Relaxed structures from a DFT study of HNMe2 adsorbed on fluorinated hexagonal La2O3(0001), with 15.0 F per nm²

They can include metastable forms and reference structures, such as a clean host or a free molecule. Learned potentials proposed many of the starting structures, and made any amorphous part.

A slab (C2F18H7La36NO45), relaxed in r2SCAN+rVV10 with the first 45 atoms held:
109
Lattice="11.7859 0 0 -5.893 10.2069 0 0 0 32" pbc="T T F"
O 1.963 1.134 5
O 5.891 1.134 5
O 9.82 1.134 5
O -0.001 4.536 5
O 3.927 4.536 5
O 7.856 4.536 5
O -1.966 7.938 5
O 1.963 7.938 5
O 5.891 7.938 5
La -0.001 2.267 5.603
La 3.928 2.267 5.603
La 7.856 2.267 5.603
La -1.965 5.67 5.603
La 1.963 5.67 5.603
La 5.892 5.67 5.603
La -3.93 9.072 5.603
La -0.001 9.072 5.603
La 3.928 9.072 5.603
O 3.926 0 7.106
O 7.855 0 7.106
O 11.784 0 7.106
O 1.962 3.402 7.106
O 5.891 3.402 7.106
O 9.82 3.402 7.106
O -0.002 6.805 7.106
O 3.926 6.805 7.106
O 7.855 6.805 7.106
La 1.96 1.131 8.585
La 5.888 1.131 8.585
La 9.817 1.131 8.585
La -0.005 4.533 8.585
La 3.924 4.533 8.585
La 7.853 4.533 8.585
La -1.969 7.936 8.585
La 1.96 7.936 8.585
La 5.888 7.936 8.585
O -0.004 2.265 9.241
O 3.924 2.265 9.241
O 7.853 2.265 9.241
O -1.968 5.668 9.241
O 1.96 5.668 9.241
O 5.889 5.668 9.241
O -3.933 9.07 9.241
O -0.004 9.07 9.241
O 3.924 9.07 9.241
O 2.007 1.1 10.956
O -2.03 7.897 10.979
O 5.875 7.996 10.975
O 9.705 1.039 11.112
O 5.89 1.28 11.119
O 3.963 4.524 11.142
O 7.942 4.481 11.147
O -0.012 4.568 11.119
O 1.98 7.911 11.136
La 0.023 2.174 11.744
La 3.816 2.258 11.671
La 7.88 2.251 11.739
La 1.97 5.637 11.741
La -1.913 5.74 11.724
La 5.969 5.787 11.715
La 3.941 8.984 11.697
La -3.93 9.085 11.733
La -0.101 9.102 11.749
O 1.741 3.002 13.181
O -0.294 7.227 13.23
O 4.457 6.738 13.257
O -4.071 7.227 13.389
O -2.144 10.009 13.374
O -5.597 10.202 13.391
O -1.308 2.859 13.531
O 1.171 9.954 13.539
F 6.164 4.333 13.649
F 4.307 2.535 14.078
O 1.938 5.69 14.138
F -2.11 5.354 14.226
F 3.648 9.206 14.165
F 7.832 2.41 14.295
La 2.176 1.19 14.758
La 0.158 4.286 14.823
La -2.081 7.809 14.777
La 1.598 7.885 14.828
La 5.827 8.135 14.776
La 3.985 4.913 14.902
La 5.923 1.014 15.123
La 9.945 1.219 15.095
La 7.799 4.556 15.57
F -3.922 9.139 15.641
F 0.235 2.086 15.853
F 2.332 3.578 15.929
F 5.933 5.992 15.905
F -0.123 6.394 15.928
F -0.257 8.996 15.895
F 3.541 7.055 15.976
F 7.957 0.473 16.247
F 5.88 3.262 16.157
F 3.906 0.901 16.291
F 9.733 3.375 16.267
F 5.168 9.773 16.312
F -3.178 6.539 16.441
N 7.787 4.369 18.219
H 8.365 2.347 18.275
H 8.734 4.689 18.406
H 6.635 2.65 18.503
H 7.035 6.31 18.482
H 5.829 5.015 18.576
C 7.636 3.008 18.744
C 6.846 5.302 18.849
H 7.767 2.969 19.831
H 6.926 5.29 19.942

A slab (C2F18H7La36NO45), relaxed in r2SCAN+rVV10 with the first 45 atoms held:
109
Lattice="11.7859 0 0 -5.893 10.2069 0 0 0 32" pbc="T T F"
O 1.963 1.134 5
O 5.891 1.134 5
O 9.82 1.134 5
O -0.001 4.536 5
O 3.927 4.536 5
O 7.856 4.536 5
O -1.966 7.938 5
O 1.963 7.938 5
O 5.891 7.938 5
La -0.001 2.267 5.603
La 3.928 2.267 5.603
La 7.856 2.267 5.603
La -1.965 5.67 5.603
La 1.963 5.67 5.603
La 5.892 5.67 5.603
La -3.93 9.072 5.603
La -0.001 9.072 5.603
La 3.928 9.072 5.603
O 3.926 0 7.106
O 7.855 0 7.106
O 11.784 0 7.106
O 1.962 3.402 7.106
O 5.891 3.402 7.106
O 9.82 3.402 7.106
O -0.002 6.805 7.106
O 3.926 6.805 7.106
O 7.855 6.805 7.106
La 1.96 1.131 8.585
La 5.888 1.131 8.585
La 9.817 1.131 8.585
La -0.005 4.533 8.585
La 3.924 4.533 8.585
La 7.853 4.533 8.585
La -1.969 7.936 8.585
La 1.96 7.936 8.585
La 5.888 7.936 8.585
O -0.004 2.265 9.241
O 3.924 2.265 9.241
O 7.853 2.265 9.241
O -1.968 5.668 9.241
O 1.96 5.668 9.241
O 5.889 5.668 9.241
O -3.933 9.07 9.241
O -0.004 9.07 9.241
O 3.924 9.07 9.241
O 2.007 1.101 10.954
O -2.03 7.898 10.979
O 5.873 7.993 10.974
O 9.705 1.038 11.112
O 5.891 1.279 11.12
O 3.965 4.522 11.143
O 7.941 4.483 11.147
O -0.012 4.57 11.118
O 1.979 7.91 11.138
La 0.022 2.175 11.741
La 3.816 2.256 11.671
La 7.882 2.252 11.738
La 1.971 5.635 11.738
La -1.914 5.74 11.726
La 5.969 5.787 11.718
La 3.941 8.983 11.699
La -3.933 9.086 11.731
La -0.101 9.104 11.749
O 1.745 3.003 13.176
O -0.301 7.23 13.233
O 4.451 6.734 13.257
O -4.076 7.238 13.384
O -2.147 10.011 13.371
O -5.611 10.202 13.385
O -1.311 2.867 13.52
O 1.175 9.953 13.543
F 6.167 4.349 13.669
F 4.313 2.542 14.079
O 1.926 5.688 14.135
F -2.125 5.36 14.233
F 3.643 9.193 14.17
F 7.828 2.421 14.285
La 2.173 1.197 14.755
La 0.146 4.286 14.82
La -2.089 7.818 14.775
La 1.588 7.878 14.825
La 5.827 8.131 14.78
La 3.975 4.914 14.896
La 5.924 1.017 15.124
La 9.938 1.214 15.081
La 7.799 4.558 15.596
F -3.93 9.153 15.636
F 0.227 2.083 15.845
F 2.323 3.577 15.926
F 5.914 5.984 15.909
F -0.141 6.39 15.93
F -0.256 8.997 15.898
F 3.526 7.049 15.979
F 5.904 3.239 16.19
F 9.732 3.365 16.245
F 7.953 0.528 16.267
F 3.902 0.9 16.284
F 5.158 9.771 16.307
F -3.234 6.573 16.427
N 7.739 4.309 18.257
H 7.588 3.316 18.413
H 5.672 4.662 18.358
H -1.978 4.091 18.553
H 6.693 6.095 18.561
H -2.588 5.746 18.679
C 6.589 5.038 18.807
C 8.989 4.705 18.922
H 6.525 4.936 19.897
H 8.918 4.602 20.011

A slab (C2F18H7La36NO45), relaxed in r2SCAN+rVV10 with the first 45 atoms held:
109
Lattice="11.7859 0 0 -5.893 10.2069 0 0 0 32" pbc="T T F"
O 1.963 1.134 5
O 5.891 1.134 5
O 9.82 1.134 5
O -0.001 4.536 5
O 3.927 4.536 5
O 7.856 4.536 5
O -1.966 7.938 5
O 1.963 7.938 5
O 5.891 7.938 5
La -0.001 2.267 5.603
La 3.928 2.267 5.603
La 7.856 2.267 5.603
La -1.965 5.67 5.603
La 1.963 5.67 5.603
La 5.892 5.67 5.603
La -3.93 9.072 5.603
La -0.001 9.072 5.603
La 3.928 9.072 5.603
O 3.926 0 7.106
O 7.855 0 7.106
O 11.784 0 7.106
O 1.962 3.402 7.106
O 5.891 3.402 7.106
O 9.82 3.402 7.106
O -0.002 6.805 7.106
O 3.926 6.805 7.106
O 7.855 6.805 7.106
La 1.96 1.131 8.585
La 5.888 1.131 8.585
La 9.817 1.131 8.585
La -0.005 4.533 8.585
La 3.924 4.533 8.585
La 7.853 4.533 8.585
La -1.969 7.936 8.585
La 1.96 7.936 8.585
La 5.888 7.936 8.585
O -0.004 2.265 9.241
O 3.924 2.265 9.241
O 7.853 2.265 9.241
O -1.968 5.668 9.241
O 1.96 5.668 9.241
O 5.889 5.668 9.241
O -3.933 9.07 9.241
O -0.004 9.07 9.241
O 3.924 9.07 9.241
O 2.006 1.102 10.954
O -2.032 7.898 10.979
O 5.873 7.995 10.974
O 9.704 1.038 11.113
O 5.891 1.279 11.12
O 3.965 4.525 11.144
O 7.941 4.481 11.145
O -0.013 4.569 11.117
O 1.982 7.908 11.136
La 0.021 2.175 11.741
La 3.817 2.257 11.667
La 7.882 2.252 11.74
La 1.969 5.634 11.742
La -1.915 5.739 11.725
La 5.971 5.788 11.719
La 3.941 8.983 11.7
La -3.934 9.088 11.731
La -0.099 9.099 11.745
O 1.739 3.009 13.175
O -0.298 7.22 13.226
O 4.468 6.733 13.269
O 0.286 0 13.391
O -4.075 7.243 13.379
O -2.135 10.017 13.373
O -1.313 2.866 13.523
O 1.18 9.95 13.531
F 6.185 4.357 13.672
F 4.313 2.548 14.067
O 1.934 5.696 14.141
F -2.13 5.354 14.236
F 3.653 9.19 14.169
F 7.829 2.412 14.298
La 2.175 1.202 14.756
La 0.152 4.292 14.815
La -2.086 7.816 14.763
La 1.597 7.887 14.835
La 5.837 8.126 14.79
La 3.987 4.916 14.906
La 5.921 1.012 15.107
La 9.946 1.21 15.08
La 7.801 4.548 15.607
F -3.918 9.16 15.632
F 0.229 2.091 15.844
F 2.325 3.579 15.923
F 5.918 5.982 15.947
F -0.141 6.393 15.93
F -0.266 8.998 15.89
F 3.533 7.056 15.984
F 7.953 0.451 16.23
F 5.87 3.259 16.15
F 3.909 0.919 16.286
F 9.721 3.352 16.266
F 5.17 9.774 16.31
F -3.247 6.584 16.406
N 7.724 4.34 18.283
H 8.208 2.302 18.378
H 6.471 2.656 18.378
H 6.942 4.939 18.536
H -1.998 4.267 18.607
H -2.684 5.898 18.587
C 7.439 2.979 18.756
C 8.938 4.875 18.918
H 7.438 2.919 19.85
H 8.869 4.846 20.012

A slab (C2F18H7La36NO45), relaxed in r2SCAN+rVV10 with the first 45 atoms held:
109
Lattice="11.7859 0 0 -5.893 10.2069 0 0 0 32" pbc="T T F"
O 1.963 1.134 5
O 5.891 1.134 5
O 9.82 1.134 5
O -0.001 4.536 5
O 3.927 4.536 5
O 7.856 4.536 5
O -1.966 7.938 5
O 1.963 7.938 5
O 5.891 7.938 5
La -0.001 2.267 5.603
La 3.928 2.267 5.603
La 7.856 2.267 5.603
La -1.965 5.67 5.603
La 1.963 5.67 5.603
La 5.892 5.67 5.603
La -3.93 9.072 5.603
La -0.001 9.072 5.603
La 3.928 9.072 5.603
O 3.926 0 7.106
O 7.855 0 7.106
O 11.784 0 7.106
O 1.962 3.402 7.106
O 5.891 3.402 7.106
O 9.82 3.402 7.106
O -0.002 6.805 7.106
O 3.926 6.805 7.106
O 7.855 6.805 7.106
La 1.96 1.131 8.585
La 5.888 1.131 8.585
La 9.817 1.131 8.585
La -0.005 4.533 8.585
La 3.924 4.533 8.585
La 7.853 4.533 8.585
La -1.969 7.936 8.585
La 1.96 7.936 8.585
La 5.888 7.936 8.585
O -0.004 2.265 9.241
O 3.924 2.265 9.241
O 7.853 2.265 9.241
O -1.968 5.668 9.241
O 1.96 5.668 9.241
O 5.889 5.668 9.241
O -3.933 9.07 9.241
O -0.004 9.07 9.241
O 3.924 9.07 9.241
O 2.006 1.102 10.955
O -2.031 7.899 10.978
O 5.873 7.995 10.975
O 9.706 1.038 11.111
O 5.891 1.282 11.12
O 3.964 4.526 11.145
O 7.94 4.48 11.148
O -0.015 4.567 11.118
O 1.983 7.908 11.134
La 0.021 2.174 11.743
La 7.885 2.249 11.74
La 3.816 2.257 11.668
La 1.967 5.634 11.742
La -1.915 5.741 11.723
La 5.97 5.788 11.719
La 3.941 8.983 11.701
La -3.933 9.087 11.732
La -0.098 9.102 11.743
O 1.738 3.007 13.177
O -0.292 7.224 13.222
O 4.465 6.739 13.268
O -4.074 7.238 13.382
O -2.129 10.022 13.371
O -5.594 10.201 13.392
O -1.311 2.856 13.53
O 1.189 9.954 13.523
F 6.178 4.362 13.68
F 4.309 2.554 14.069
O 1.938 5.694 14.14
F -2.12 5.354 14.224
F 3.658 9.203 14.172
F 7.83 2.417 14.297
La 2.172 1.199 14.756
La 0.152 4.291 14.821
La -2.078 7.815 14.765
La 1.602 7.888 14.826
La 5.838 8.129 14.788
La 3.984 4.92 14.907
La 5.915 1.013 15.096
La 9.942 1.219 15.099
La 7.803 4.557 15.598
F -3.916 9.152 15.634
F 0.231 2.091 15.853
F 2.328 3.581 15.926
F -0.131 6.399 15.922
F -0.257 9 15.883
F 5.92 5.983 15.955
F 3.535 7.061 15.982
F 7.944 0.468 16.237
F 5.882 3.237 16.167
F 3.907 0.91 16.279
F 9.738 3.388 16.262
F 5.174 9.777 16.313
F -3.211 6.569 16.407
H 7.575 2.205 18.12
N 7.491 4.308 18.245
H 6.475 4.299 18.267
C 7.964 3.011 18.744
H 9.052 2.989 18.692
H 7.543 6.352 18.728
H -2.727 5.489 18.971
C 7.976 5.416 19.076
H 7.657 2.834 19.781
H 7.734 5.268 20.135

A slab (C2F18H7La36NO45), relaxed in r2SCAN+rVV10 with the first 45 atoms held:
109
Lattice="11.7859 0 0 -5.893 10.2069 0 0 0 32" pbc="T T F"
O 1.963 1.134 5
O 5.891 1.134 5
O 9.82 1.134 5
O -0.001 4.536 5
O 3.927 4.536 5
O 7.856 4.536 5
O -1.966 7.938 5
O 1.963 7.938 5
O 5.891 7.938 5
La -0.001 2.267 5.603
La 3.928 2.267 5.603
La 7.856 2.267 5.603
La -1.965 5.67 5.603
La 1.963 5.67 5.603
La 5.892 5.67 5.603
La -3.93 9.072 5.603
La -0.001 9.072 5.603
La 3.928 9.072 5.603
O 3.926 0 7.106
O 7.855 0 7.106
O 11.784 0 7.106
O 1.962 3.402 7.106
O 5.891 3.402 7.106
O 9.82 3.402 7.106
O -0.002 6.805 7.106
O 3.926 6.805 7.106
O 7.855 6.805 7.106
La 1.96 1.131 8.585
La 5.888 1.131 8.585
La 9.817 1.131 8.585
La -0.005 4.533 8.585
La 3.924 4.533 8.585
La 7.853 4.533 8.585
La -1.969 7.936 8.585
La 1.96 7.936 8.585
La 5.888 7.936 8.585
O -0.004 2.265 9.241
O 3.924 2.265 9.241
O 7.853 2.265 9.241
O -1.968 5.668 9.241
O 1.96 5.668 9.241
O 5.889 5.668 9.241
O -3.933 9.07 9.241
O -0.004 9.07 9.241
O 3.924 9.07 9.241
O 2.005 1.099 10.961
O -2.036 7.904 10.972
O 5.877 7.993 10.974
O 9.71 1.042 11.114
O 5.887 1.28 11.117
O 3.954 4.524 11.146
O 7.946 4.474 11.148
O -0.006 4.56 11.119
O 1.987 7.914 11.129
La 7.874 2.243 11.729
La 3.814 2.26 11.682
La -1.905 5.747 11.705
La 5.968 5.783 11.704
La 3.944 8.983 11.694
La -3.933 9.085 11.734
La -0.101 9.098 11.749
La 0.026 2.175 11.758
La 1.963 5.648 11.756
O 1.756 3.009 13.185
O 4.46 6.723 13.248
O -0.289 7.217 13.191
O -4.071 7.16 13.395
O -2.166 9.996 13.373
O -5.571 10.181 13.394
O -1.274 2.829 13.585
F 6.165 4.286 13.616
O 1.136 9.929 13.561
F 4.327 2.524 14.103
F 3.658 9.223 14.149
F -2.07 5.324 14.177
O 1.943 5.705 14.174
F 7.847 2.367 14.277
La 2.171 1.171 14.772
La -2.072 7.798 14.751
La 5.823 8.123 14.78
La 0.184 4.277 14.851
La 3.977 4.918 14.894
La 1.605 7.923 14.874
La 5.932 1.005 15.167
La 9.947 1.211 15.153
La 7.816 4.579 15.428
F -3.912 9.104 15.634
F 0.234 2.096 15.901
F 2.368 3.542 15.909
F 5.957 5.955 15.883
F -0.186 6.422 15.851
F 3.604 7.091 15.94
F -0.296 8.988 15.918
F 7.965 0.271 16.195
F 6.056 3.227 16.205
F 3.899 0.897 16.294
F 9.602 3.352 16.302
F 5.206 9.767 16.312
F -3.123 6.455 16.421
H 0.851 4.762 17.627
H 1.53 7.056 17.793
H -0.885 6.517 18.059
H -0.677 4.24 18.404
C 0.199 4.879 18.52
C 0.914 7.162 18.712
N -0.203 6.246 18.757
H 0.564 8.191 18.778
H 0.784 4.504 19.363
H 1.587 6.973 19.552
